Calculated properties

- alpha-trigermanium tetranitride, neutral vacancy on the N sublattice (site 3 of 4), 28-site supercell: PBEsol (remark: doubtful) net spin magnetic moment per cell 0.497 μB
- NbVCO [R3m]: LDA average DOS within approximately ±0.4 eV of the Fermi level 0.480 states/eV per atom
- LaPd$_{2}$Al$_{2}$ (100) surface [P4/nmm, tetragonal], 4.4 Å thick film: PBEsol mean distance to the closest neighbouring atom 2.566 angstrom, distance between the top and bottom atomic planes of the slab 2.667 angstrom, shortest interatomic contact 2.472 angstrom
- brucite-type H$_{2}$FeO$_{2}$, free-standing 2D crystal, N = 3 layers: LDA+U (remark: doubtful: the run may have ended in a false, metastable or unconverged electronic or spin state) work function φ 1.76 eV
- rock-salt NaCl [Fm-3m], neutral Na vacancy, 32-atom cell, Na-rich: LDA (remark: doubtful: it includes the strain energy of another functional's geometry) E$_{f}$ 5.20 eV
- HfO2, (100) film, about 10 Å thick: PBE lattice parameter a 5.069 angstrom, cell length b 5.100 angstrom, mean distance to the closest neighbouring atom 2.013 angstrom, thickness d from the bottommost to the topmost atom 10.20 angstrom
- WMo, thin (001)-oriented layer, ~13 Å slab cut parallel to {110} of the cubic parent structure, with Re occupying the outermost Mo sites: PBEsol+SOC calculated electronic band gap 0.00 eV
- InY$_{2}$AlN$_{4}$ (11-20) surface [P3m1, trigonal], 3.6 Å thick film: PBEsol ionization potential (IP) 3.78 eV
- iron diarsenide [Pnnm, orthorhombic], Pb at the As position, 1 out of 16: revPBE calculated energy of the lowest unoccupied state relative to the highest occupied state 0.000 eV
- α-Ga2O3 [R-3c], (0001) surface, 4.5 Å film: HSE06@PBE EA 3.58 eV [experimental value: Ga2O3 (β): electron affinity = 4 eV (bulk)]
- gallium(III) antimonide (110) surface, 12.8 Å thick film: LDA EA 4.29 eV [experimental value: electron affinity = 4.06 eV (single crystal, (110) face, photoelectric threshold minus gap)]
- SrSc$_{2}$HfGe$_{2}$ [I4mm, tetragonal]: r²SCAN (remark: doubtful: the average over energy may be far from the value at the Fermi level itself, and can even change the other way) average DOS within approximately ±0.4 eV of the Fermi level 0.922 states/eV per atom
- SrPbTiSnO$_{6}$ [F-43m, cubic]: r²SCAN (remark: doubtful: the cell and its end members may not have kept one structure) mixing energy relative to Pb$_{2}$TiSnO$_{6}$ and Sr$_{2}$TiSnO$_{6}$ in the Fm-3m structure -1.059 meV/atom
- Ge$_{4}$S$_{2}$SeTe (010) surface [Cm, monoclinic], 9.9 Å thick film: PBE EA 4.18 eV
- MoTi [Pm-3m], (110) surface, 8.8 Å film: PBEsol mean distance to the closest neighbouring atom 2.623 angstrom, distance between the top and bottom atomic planes of the slab 6.469 angstrom, shortest interatomic contact 2.603 angstrom
- HfTi3O8 [Cmmm], neutral O vacancy (site 1 of 3), 24-atom cell: PBEsol (remark: doubtful: the moment doesn't fit the electron count, so bands are partly filled on this k-mesh) calculated widest gap in the density of states around E$_{F}$ 2.283 eV, calculated energy of the lowest unoccupied state relative to the highest occupied state 0.000 eV
- WMoO6 [Pmn21]: PBE electron effective mass 0.76 m0
- TaNbAsP [Cm, monoclinic]: PET-OMat-S (machine-learned potential) transverse elastic wave velocity in the polycrystal 3.278 km s⁻¹, θ$_{D}$ from the mean sound velocity 423.2 K
- In$_{2}$Ga$_{2}$SSe$_{3}$ [P3m1, trigonal]: PBE+D3(BJ) E$_{form}$ -0.52 eV per atom
- YGaO$_{3}$ [R32, rhombohedral], neutral vacancy on the Ga sublattice, 40-site supercell: PBEsol mean radial displacement of the defect's first coordination shell (positive outward) 0.195 angstrom, maximum host-atom displacement 1.155 angstrom
- MgPt$_{2}$Al (001) surface [P2$_{1}$, monoclinic], 14.9 Å thick film: WC (remark: doubtful: it includes the strain energy of another functional's geometry) E$_{surf}$ 1.29 J/m2
- Hf2PtCu [P4/mmm], (110) surface, 9.4 Å film: MACE-MPA-0 (machine-learned potential) E$_{surf}$ 1.41 J/m2
- NbWCo4 [F-43m], neutral W-on-Nb antisite, 24-atom cell: PBEsol (remark: doubtful) net spin magnetic moment per cell 2.548 μB
- AlCu [P-1, triclinic], Ge at the Al position (next to 5 Al and 6 Cu), 1 out of 15: PBEsol energy of substitution 0.71 eV